Boltzmann equation in PET-MAD, on a structure that the potential relaxed and DFT didn't predicts that monoclinic Bi4CdO9 in P2/c, #13 (temperature: 300) has a share of the lattice thermal conductivity that is tunnelling between modes at 300 K by the Boltzmann equation in a learned potential of 43.40 %, a share of the heat-carrying phonons' scattering that is by four-phonon collisions at 300 K by the Boltzmann equation in a learned potential of 16.3 %, a free path beyond which half of the heat is carried at 300 K by the Boltzmann equation in a learned potential of 4.5 nm, a lattice thermal conductivity along a at 300 K by the Boltzmann equation in a learned potential of 0.95 W/(m K), a lattice thermal conductivity along b at 300 K by the Boltzmann equation in a learned potential of 1.03 W/(m K) and a lattice thermal conductivity along c at 300 K by the Boltzmann equation in a learned potential of 1.07 W/(m K).
Boltzmann equation in PET-MAD, on a structure that the potential relaxed and DFT didn't gives orthorhombic SrY2S4 in Pnma, #62 (temperature: 300) a share of the lattice thermal conductivity that is tunnelling between modes at 300 K by the Boltzmann equation in a learned potential of 9.57 %, a share of the heat-carrying phonons' scattering that is by four-phonon collisions at 300 K by the Boltzmann equation in a learned potential of 7.4 %, a free path beyond which half of the heat is carried at 300 K by the Boltzmann equation in a learned potential of 24.3 nm, a lattice thermal conductivity along a at 300 K by the Boltzmann equation in a learned potential of 1.51 W/(m K), a lattice thermal conductivity along b at 300 K by the Boltzmann equation in a learned potential of 4.37 W/(m K) and a lattice thermal conductivity along c at 300 K by the Boltzmann equation in a learned potential of 2.15 W/(m K).
Boltzmann equation in PET-OMat, on a structure that the potential relaxed and DFT didn't predicts that tetragonal Na4UO5 in I4/m, #87 (temperature: 300) has a share of the lattice thermal conductivity that is tunnelling between modes at 300 K by the Boltzmann equation in a learned potential of 6.83 %, a share of the heat-carrying phonons' scattering that is by four-phonon collisions at 300 K by the Boltzmann equation in a learned potential of 9.6 %, a free path beyond which half of the heat is carried at 300 K by the Boltzmann equation in a learned potential of 34.4 nm, a lattice thermal conductivity along a at 300 K by the Boltzmann equation in a learned potential of 3.69 W/(m K), a lattice thermal conductivity along b at 300 K by the Boltzmann equation in a learned potential of 3.69 W/(m K) and a lattice thermal conductivity along c at 300 K by the Boltzmann equation in a learned potential of 6.18 W/(m K).
Boltzmann equation in PET-MAD, on a structure that the potential relaxed and DFT didn't gives orthorhombic Ca3B2O6 in Pnnm, #58 (temperature: 300) a share of the lattice thermal conductivity that is tunnelling between modes at 300 K by the Boltzmann equation in a learned potential of 5.23 %, a share of the heat-carrying phonons' scattering that is by four-phonon collisions at 300 K by the Boltzmann equation in a learned potential of 6.3 %, a free path beyond which half of the heat is carried at 300 K by the Boltzmann equation in a learned potential of 25.5 nm, a lattice thermal conductivity along a at 300 K by the Boltzmann equation in a learned potential of 7.16 W/(m K), a lattice thermal conductivity along b at 300 K by the Boltzmann equation in a learned potential of 7.95 W/(m K) and a lattice thermal conductivity along c at 300 K by the Boltzmann equation in a learned potential of 5.77 W/(m K).